Computed values

| Compound | Space group | Method | Result |
|---|---|---|---|
| Zr2V3Pt | P63/mmc | r²SCAN | avg. Bader vol. (Zr) 15.1 Å³; avg. Bader vol. (V) 14.8 Å³; avg. Bader vol. (Pt) 25.5 Å³ |
| orthorhombic CuVS3 | Pnma | r²SCAN | avg. Bader vol. (Cu) 12.2 Å³; avg. Bader vol. (V) 8.6 Å³; avg. Bader vol. (S) 23.1 Å³ |
| thiospinel MnCr2S4 | - | r²SCAN | avg. Bader vol. (Mn) 14.0 Å³; avg. Bader vol. (Cr) 9.7 Å³; avg. Bader vol. (S) 23.9 Å³ |
| monoclinic C6H24B2CrN2 | C2/c | r²SCAN+rVV10 | avg. Bader vol. (N) 8.9 Å³; avg. Bader vol. (H) 7.6 Å³; avg. Bader vol. (Cr) 12.9 Å³; avg. Bader vol. (B) 3.8 Å³; avg. Bader vol. (C) 8.4 Å³ |
| orthorhombic LiU3O8 | Amm2 | r²SCAN+U | avg. Bader vol. (Li) 3.0 Å³; avg. Bader vol. (U) 15.4 Å³; avg. Bader vol. (O) 15.3 Å³ |
| MnFe(PO4)2 | Pmn21 | r²SCAN+U | avg. Bader vol. (Mn) 8.4 Å³; avg. Bader vol. (Fe) 8.0 Å³; avg. Bader vol. (P) 2.7 Å³; avg. Bader vol. (O) 14.6 Å³ |
| orthorhombic La2Au3Ga | Imm2 | r²SCAN | avg. Bader vol. (La) 22.9 Å³; avg. Bader vol. (Au) 27.8 Å³; avg. Bader vol. (Ga) 20.1 Å³ |
| rhombohedral LiIn2S3Br | R-3m | r²SCAN | avg. Bader vol. (Li) 3.9 Å³; avg. Bader vol. (In) 15.5 Å³; avg. Bader vol. (S) 30.7 Å³; avg. Bader vol. (Br) 34.6 Å³ |
| monoclinic Sr2CeOsO6 | P21/c | r²SCAN | avg. Bader vol. (Sr) 16.7 Å³; avg. Bader vol. (Ce) 15.5 Å³; avg. Bader vol. (Os) 11.5 Å³; avg. Bader vol. (O) 13.6 Å³ |
| hexagonal LaAu3(CN)6·3H2O | P63/mcm | r²SCAN+rVV10 | avg. Bader vol. (La) 17.8 Å³; avg. Bader vol. (Au) 24.5 Å³; avg. Bader vol. (C) 11.0 Å³; avg. Bader vol. (O) 17.4 Å³; avg. Bader vol. (N) 19.4 Å³; avg. Bader vol. (H) 2.0 Å³ |
| orthorhombic TeS2 | Pbcn | r²SCAN+rVV10 | avg. Bader vol. (Te) 22.7 Å³; avg. Bader vol. (S) 31.3 Å³ |
| monoclinic La6Ru2PdBr3 | C2/m | r²SCAN+rVV10 | avg. Bader vol. (La) 25.1 Å³; avg. Bader vol. (Ru) 30.9 Å³; avg. Bader vol. (Pd) 31.9 Å³; avg. Bader vol. (Br) 35.9 Å³ |
| monoclinic Li4BeF6 | Cc | r²SCAN | avg. Bader vol. (Li) 3.1 Å³; avg. Bader vol. (Be) 1.2 Å³; avg. Bader vol. (F) 16.0 Å³ |
| tetragonal TlAgSrF6 | P42nm | r²SCAN | avg. Bader vol. (Tl) 15.5 Å³; avg. Bader vol. (Ag) 21.0 Å³; avg. Bader vol. (Sr) 17.8 Å³; avg. Bader vol. (F) 17.3 Å³ |
| RbNaTaCl6 | P-31c | r²SCAN+rVV10 | avg. Bader vol. (Rb) 28.8 Å³; avg. Bader vol. (Na) 9.1 Å³; avg. Bader vol. (Ta) 12.3 Å³; avg. Bader vol. (Cl) 34.4 Å³ |
| Ba2RhHfO6 | Fm-3m | r²SCAN | avg. Bader vol. (Ba) 21.1 Å³; avg. Bader vol. (Rh) 10.7 Å³; avg. Bader vol. (Hf) 9.7 Å³; avg. Bader vol. (O) 12.2 Å³ |
| monoclinic Y6Ge2BiSe3 | C2/m | r²SCAN+rVV10 | avg. Bader vol. (Y) 16.3 Å³; avg. Bader vol. (Ge) 35.0 Å³; avg. Bader vol. (Bi) 40.0 Å³; avg. Bader vol. (Se) 33.6 Å³ |
| tetragonal Ta5B2As | I4/mcm | r²SCAN | avg. Bader vol. (Ta) 14.4 Å³; avg. Bader vol. (B) 11.0 Å³; avg. Bader vol. (As) 18.3 Å³ |
| monoclinic Ca2PdAu | P21/m | r²SCAN | avg. Bader vol. (Ca) 14.7 Å³; avg. Bader vol. (Pd) 32.8 Å³; avg. Bader vol. (Au) 34.8 Å³ |
| monoclinic HfZr2Ni2Rh2As4 | Pm | r²SCAN | avg. Bader vol. (Hf) 13.5 Å³; avg. Bader vol. (Zr) 13.6 Å³; avg. Bader vol. (Ni) 13.0 Å³; avg. Bader vol. (Rh) 18.5 Å³; avg. Bader vol. (As) 20.1 Å³ |
| MnAl2I6Br2 | C2/m | r²SCAN+U+rVV10 | avg. Bader vol. (Mn) 13.7 Å³; avg. Bader vol. (Al) 6.4 Å³; avg. Bader vol. (I) 50.0 Å³; avg. Bader vol. (Br) 45.5 Å³ |
| monoclinic Rb3CeAc2Te6 | C2/m | r²SCAN+rVV10 | avg. Bader vol. (Rb) 30.4 Å³; avg. Bader vol. (Ce) 23.4 Å³; avg. Bader vol. (Ac) 27.8 Å³; avg. Bader vol. (Te) 55.4 Å³ |
| triclinic Pb2AuI7 | P-1 | r²SCAN+rVV10 | avg. Bader vol. (Pb) 26.0 Å³; avg. Bader vol. (Au) 23.3 Å³; avg. Bader vol. (I) 43.5 Å³ |
| orthorhombic Y5Rh2Te2 | Cmce | r²SCAN+rVV10 | avg. Bader vol. (Y) 17.0 Å³; avg. Bader vol. (Rh) 32.2 Å³; avg. Bader vol. (Te) 41.4 Å³ |